Formula & Space group & Case & Functional & Remark & Result \\
\hline
InGaV$_{2}$O$_{8}$ & P$\bar{1}$ & SL with (m, n) = (2, 2) & DFT (r2SCAN) & - & E$_{form}$ -2.3 eV per atom \\
Ca$_{2}$Pb$_{4}$Te$_{3}$Se$_{3}$ & Pmmm & SL with (m, n) = (1, 1) & SevenNet-0 (machine-learned potential) & - & E$_{form}$ -0.9 eV per atom \\
ZrTiSe2S2 & Pm & 1 + 1 superlattice & rev-vdW-DF2 & - & average volume per atom 22 Å^3/atom \\
YLuLa$_{6}$O$_{2}$ & Pmma & SL with (m, n) = (2, 2) & SevenNet-l3i5 (machine-learned potential) & - & E$_{form}$ -1.1 eV per atom \\
Ti2Cd & I4/mmm & - & RPA@r²SCAN & - & E$_{form}$ -0.1 eV per atom \\
Tl$_{2}$K$_{2}$SeS & P2$_{1}$/c & SL with (m, n) = (2, 2) & DFT (PBEsol) & - & E$_{form}$ -0.7 eV per atom \\
CrIrCo & P2$_{1}$/m & - & MACE-MPA-0 (machine-learned potential) & - & Hill shear modulus 134.0 GPa; E$_{Hill}$ 340.8 GPa; maximum zone-centre phonon frequency ω$_{max}$ of the modelled cell 214.9 1/cm; ν$_{H}$ 0.271; polycrystalline P-wave velocity 5.538 km s⁻¹; speed of sound (shear waves, polycrystal) 3.103 km s⁻¹ \\
cubic calcium metagermanate perovskite & Pm$\bar{3}$m & - & hybrid DFT (HSE06) & - & electron effective mass 0.24 m0 \\
Mg$_{2}$LiY & P4/mmm & SL with (m, n) = (4, 4) & hybrid DFT (HSE06) & - & density of states within about 0.4 eV of the Fermi energy 0.578 states/eV per atom \\
YGe$_{2}$ & P6/mmm & - & hybrid DFT (HSE06) & - & density of states within about 0.4 eV of the Fermi energy 0.405 states/eV per atom \\
Pt$_{5}$In & Cmmm & - & DFT (PBEsol) & doubtful: the average over energy may be far from the value at the Fermi level itself, and can even change the other way & density of states within about 0.4 eV of the Fermi energy 0.827 states/eV per atom \\
NbAs & I41md & - & RPA@r²SCAN & - & E$_{form}$ -0.8 eV per atom \\
pyrite palladium diselenide & - & - & WC & doubtful: it includes the strain energy of another functional's geometry & E$_{form}$ -0.3 eV per atom \\
Yb$_{2}$Eu$_{2}$Bi$_{2}$O & I4/mmm & SL with (m, n) = (1, 1) & SevenNet-l3i5 (machine-learned potential) & - & K$_{0}$ 49 GPa \\
TaW & Pm$\bar{3}$m & - & DFT (r2SCAN) & - & density of states within about 0.4 eV of the Fermi energy 0.742 states/eV per atom \\
sodium potassium niobate (KNaNb$_{2}$O$_{6}$) & P4mm & SL with (m, n) = (2, 2) & DD-RSH-CAM & - & calculated energy gap 3.8 eV \\